When Nb substituting for Mo adjacent to V_S in free-standing monolayer 2H-MoS<sub>2</sub> is calculated with r2SCAN+rVV10 (remark: not checked against measurements), the formation energy when neutral (from bcc Nb, bcc Mo and α-S) is 2.38 eV.
We ran HSE on O_i (intralayer) in free-standing monolayer 2H-MoSe<sub>2</sub> (remark: not checked against measurements) and found that its formation enthalpy of the neutral defect with respect to O<sub>2</sub>(g) is 0.64 eV.
When C substituting for Se in free-standing monolayer InSe is calculated with HSE (remark: not checked against measurements), the formation energy when neutral (from graphite and solid Se) is 5.12 eV.
We ran HSE on Fe substituting for W adjacent to V_S in free-standing monolayer 2H-WS<sub>2</sub> (remark: a hybrid suits the metal reservoir poorly; a lower bound, as the guest's own compounds aren't counted; not checked against measurements) and found that its E<sub>f</sub> (q = 0, W-rich, μ_Fe = μ(bcc Fe)) is 4.07 eV and its E<sub>f</sub> (q = 0, S-rich, μ_Fe = μ(bcc Fe)) is 2.70 eV.
We ran rev-vdW-DF2 on Te on Mo's site in free-standing monolayer 2H-MoTe2 (remark: not checked against measurements) and found that its formation energy when neutral (from solid Te and bcc Mo) is 3.84 eV, its E<sub>form</sub> of the neutral defect, Mo-rich is 4.11 eV and its E<sub>form</sub> of the neutral defect, Te-rich is 3.31 eV.
We ran rev-vdW-DF2 on substitutional defect Co_W in an unsupported 2H-WSe<sub>2</sub> sheet one monolayer thick (remark: a lower bound, as the guest's own compounds aren't counted; not checked against measurements) and found that its formation energy E<sub>f</sub> of the neutral defect in the W-rich limit, relative to hcp Co is 2.99 eV and its formation energy E<sub>f</sub> of the neutral defect in the Se-rich limit, relative to hcp Co is 1.50 eV.
When O on S's site in free-standing monolayer 1T-ZrS2 is calculated with HSE (remark: a lower bound, as the guest's own compounds aren't counted; not checked against measurements), the formation energy in charge state 0, Zr-rich conditions, with O in equilibrium with O<sub>2</sub> gas is -4.93 eV and the formation energy in charge state 0, S-rich conditions, with O in equilibrium with O<sub>2</sub> gas is -2.28 eV.
When Zn on Ga's site in free-standing monolayer GaS is calculated with HSE (remark: a lower bound, as the guest's own compounds aren't counted; not checked against measurements), the formation energy E<sub>f</sub> of the neutral defect in the Ga-rich limit, relative to hcp Zn is 1.03 eV and the formation energy E<sub>f</sub> of the neutral defect in the S-rich limit, relative to hcp Zn is -0.52 eV.